Calculated properties

Q: What does DFT (PBEsol) give for In$_{2}$Ga$_{2}$NSb$_{3}$ (P3m1) (+2.4% shear strain between [11-20] and [0001])?
A: The calculated band gap E$_{g}$ is 0.00 eV.

Task: estimate the r2SCAN meta-GGA result for Cs$_{2}$ScInBr$_{6}$ (cesium scandium indium bromide) (R$\bar{3}$) (remark: doubtful).
Answer: harmonic mean of the directional hole effective masses 0.666 m0

Q: What does DFT (PBEsol) give for TiRhPt (Imm2)?
A: The volume is 14.6 A^3/atom.

Task: estimate the PBEsol+DMFT result for Ti$_{2}$CrN (titanium chromium nitride) (R$\bar{3}$m).
Answer: largest long-lived d-shell local moment in the paramagnetic state 3.448 Bohr magnetons and max. d-shell μ$_{inst}$ 3.761 Bohr magnetons

Q: What does r2SCAN meta-GGA give for wolframite-type gallium orthoniobate (remark: without LO-TO splitting)?
A: The top zone-centre optical mode is 827 cm^-1.

Task: estimate the r2SCAN+D3(BJ) result for SiSSe (Ima2).
Answer: volume 26.4 A^3/atom

Task: estimate the PET-OMat-S (machine-learned potential) result for intermetallic Ti$_{2}$In (Cmcm) (-1.5% biaxial strain in the (001) plane).
Answer: ΔE vs. the undeformed cell 5.355 meV/atom and average in-plane stress (tensile positive) -3.216 GPa

Q: What does r2SCAN+D3(BJ)-ATM give for Ba$_{2}$ZnO$_{3}$ (barium zinc oxide) (Pnma) (remark: without LO-TO splitting)?
A: The top zone-centre optical mode is 498 cm^-1.

Q: What does HSE06 hybrid DFT give for intermetallic Nb$_{2}$WZn (P4/mmm)?
A: The lowest Γ-point phonon frequency excluding acoustic modes (imaginary reported as negative) is 145.3 cm^-1.

Task: estimate the optB88-vdW result for Al$_{5}$N$_{4}$ (aluminum nitride) (R$\bar{3}$m).
Answer: DOS within ~0.2 eV of E$_{F}$ 0.041 states/eV per atom

Task: estimate the HSE06+BSE result for FrRb2TaO4 (I-42m) (+2% biaxial strain in the (001) plane, other dimensions held).
Answer: E$_{b}$ (lowest direct exciton) 0.771 eV and n$_{BSE}$(589 nm) 1.770

Task: estimate the r2SCAN+rVV10 result for MgCd2Se2Te (Imm2).
Answer: volume 29.7 A^3/atom

Q: What does r2SCAN meta-GGA give for intermetallic IrPtSn$_{4}$ (P4/mmm) (+0.8% biaxial strain in the (001) plane)?
A: The ΔE vs. the undeformed cell is 1.629 meV/atom and the average in-plane stress (tensile positive) is 1.473 GPa.

Task: estimate the DFT (PBEsol) result for Y2RhGe (Amm2) (on the lattice of Y2AuGe) (remark: without LO-TO splitting).
Answer: top zone-centre optical mode 190 cm^-1

Task: estimate the PBEsol+SOC result for HfMn$_{3}$P$_{2}$ (hafnium manganese phosphide) (I4mm).
Answer: total magnetic moment per atom 1.13 Bohr magnetons per atom

Task: estimate the DFT (PBEsol) result for intermetallic PtNi$_{2}$Zn (I$\bar{4}$m2).
Answer: volume 12.2 A^3/atom

Task: estimate the LAK result for HfZrGeN (P$\bar{6}$m2).
Answer: formation energy from the elements -1.13 eV/atom

Task: estimate the evGW0@r2SCAN result for NaLiTeO$_{4}$ (I$\bar{4}$) (+2.4% uniaxial strain along [110], other dimensions held).
Answer: calculated band gap E$_{g}$ 6.79 eV

Q: What does r2SCAN meta-GGA give for CaTlSbBr2Cl4 (C2) (-1.5% uniaxial strain along [001])?
A: The longest Sb bond length in the first coordination shell is 2.822 Å and the mean ε$_{trans}$ is 0.373 %.

Q: What does r2SCAN meta-GGA give for intermetallic Pt$_{4}$InSn$_{7}$ (P$\bar{4}$3m)?
A: The Debye temperature from elastic constants is 212.0 K.

Q: What does MACE-MPA-0 (machine-learned potential) give for intermetallic TiCu$_{2}$Ag (P4mm)?
A: The Hill shear modulus is 27.47 GPa, the VRH Young's modulus is 75.89 GPa, the second-order elastic constant C$_{11}$ is 124.5 GPa, the second-order elastic constant C$_{12}$ is 85.83 GPa, the second-order elastic constant C$_{13}$ is 106.2 GPa and the second-order elastic constant C$_{33}$ is 123.8 GPa.

Q: What does r2SCAN meta-GGA give for SnSi3 (P3m1) (-1% uniaxial strain along [0001])?
A: The mean ε$_{trans}$ is 0.152 %.

Task: estimate the HSE06 hybrid DFT result for InGaBP$_{3}$ (P3m1) (-1% biaxial strain in the (0001) plane).
Answer: (0001) out-of-plane strain 0.419 %

Task: estimate the DFT (PBEsol) result for CaSrNF (R3m).
Answer: lowest Γ-point phonon frequency excluding acoustic modes (imaginary reported as negative) 93.54 cm^-1